GGA-PBEsol predicts that hexagonal Pd2Sn intermetallic (P6_3/mmc) has an enthalpy of formation of -0.55 eV/atom.

r²SCAN gives W6PtAl (P4/mmm) a cell volume per atom of 15.6 Å³/atom.

GGA-PBEsol predicts that orthorhombic rhenium molybdenum selenide (ReMoSe4) (Cmmm) has a cell volume per atom of 20.6 Å³/atom.

DFT-LDA predicts that cubic strontium calcium selenide (Sr3CaSe4) (Pm-3m) (shear strain of +3.38% between the [110] and [001] directions) has a calculated electronic band gap of 2.05 eV.

GGA-PBEsol gives monoclinic Co3Pt2Cu2 intermetallic (C2/m) a Pt-site bond length averaged over the 12 nearest neighbours of 2.612 Å.

SCAN+rVV10 predicts that rhombohedral Ti4Te3SeH4I4 (R3m) (remark: doubtful: it includes the strain energy of another functional's geometry) has an enthalpy of formation of -0.77 eV/atom.

PET-MAD-S 1.6 (machine-learned potential) predicts that tetragonal MgPd5Al2 intermetallic (I4/mmm) has a cell volume per atom of 14.8 Å³/atom.

PET-OMAD-S (machine-learned potential) gives Nb10PdPt (C2/m) an enthalpy of formation of -0.17 eV/atom.

RPA@r2SCAN gives Nb2TaMo (Fm-3m) (remark: doubtful: it includes the strain energy of another functional's geometry) an enthalpy of formation of -0.04 eV/atom.

PET-OMat-S (machine-learned potential) gives L10 NiPd (P4/mmm) a K0 of 175 GPa.

WC gives PdCo3GeSi3 (R3) (at 20 GPa) a DOS within ~0.2 eV of EF of 0.409 states/eV per atom.

r²SCAN gives triclinic C4H8N10O8 (P-1) (remark: doubtful) an effective mass of electrons of 4.39 mₑ.

GGA-PBEsol gives rhombohedral Sc4AgNi2Li intermetallic (R-3m) a cell volume per atom of 17.0 Å³/atom.

r²SCAN gives rhombohedral Cd3Be2Se4Te (R3m) (uniaxially strained by +3% along [0001], zero transverse strain) a calculated Eg (direct) of 0.295 eV.

GGA-PBEsol predicts that tetragonal titanium niobium oxide (TiNbO4) (I-4m2) has an enthalpy of formation of -2.88 eV/atom.

HSE12s predicts that orthorhombic CN (Pnnm) (P = 8 GPa) has a cell volume per atom of 5.9 Å³/atom.